{"compound": "angelellite (Fe4O3(AsO4)2)", "method": "r2SCAN+U", "bulk modulus [GPa]": 131}
{"compound": "CaSb2F8", "space_group": "C2/m", "method": "HSE06", "calculated energy gap [eV]": 5.82}
{"compound": "KNa(OH)2", "space_group": "P2_1/m", "method": "r2SCAN", "modulus of rigidity (G) [GPa]": 15, "Young's modulus [GPa]": 37}
{"compound": "MnBO3", "space_group": "C2/c", "method": "HSE06", "net magnetization [μB/atom]": 0.00}